Calculated properties

Si(111) surface with each topmost Si atom bonded to one H atom, etch step (*Si)2Si(OH)2 + H2O(g) → (*Si)Si(OH)3 + *SiH (H2O breaking the Si-Si back bond; once the site has reacted with 1 H2O), computational cell spanning 1.15 nm² in the surface plane by HSE06-D3(BJ)//r2SCAN+rVV10 with a CCSD(T) cluster correction (remark: r2SCAN+rVV10 missed its lab check on barriers) → ΔE‡ relative to the adsorbed reactants 1.46 eV, relative TS energy (separated reactants = 0) 1.04 eV, Ea (reverse) 1.76 eV